First-principles data

| compound | space group | method | result |
|---|---|---|---|
| AlSiTe | R3̄m, no. 166 | the study of doping limits (r²SCAN+rVV10, against HSE06's band edges) | n-type doping limit below the CBM 0.385 eV; p-type Fermi-level pinning energy above the valence-band maximum -0.63 eV |
| brownmillerite Sr2In2O5 | Ima2 | the study of doping limits (r²SCAN, against HSE06's band edges) | n-type doping limit below the CBM -0.47 eV; p-type Fermi-level pinning energy above the valence-band maximum 0.17 eV; doping limit (lesser of n-type and p-type) -0.47 eV |
| Ca3Ga2N4 | C2/c | the study of doping limits (r²SCAN, against HSE06's band edges) | n-type doping limit below the CBM 0.76 eV; p-type Fermi-level pinning energy above the valence-band maximum 0.37 eV |
| RhSnTe | Pbca, no. 61 | the study of doping limits (r²SCAN, against HSE06's band edges) | n-type doping limit below the CBM -0.63 eV; p-type Fermi-level pinning energy above the valence-band maximum -0.04 eV |
| HgCd4Te5 | R3m | the study of doping limits (r²SCAN+rVV10, against HSE06's band edges) | n-type doping limit below the CBM -0.148 eV; p-type Fermi-level pinning energy above the valence-band maximum -0.22 eV |
| wurtzite CdS | P63mc | the study of doping limits (r²SCAN+rVV10, against HSE06's band edges) | n-type doping limit below the CBM -0.81 eV; p-type Fermi-level pinning energy above the valence-band maximum -0.05 eV |
| Pd₂P₂O₇ | C2/c, no. 15 | the study of doping limits (r²SCAN, against HSE06's band edges) | n-type doping limit below the CBM 0.07 eV; p-type Fermi-level pinning energy above the valence-band maximum 0.12 eV |
| Nd₂O₂S | P3̄m1, no. 164 | the study of doping limits (r²SCAN, against HSE06's band edges) | n-type doping limit below the CBM -0.59 eV; p-type Fermi-level pinning energy above the valence-band maximum 0.44 eV; doping limit (lesser of n-type and p-type) -0.59 eV |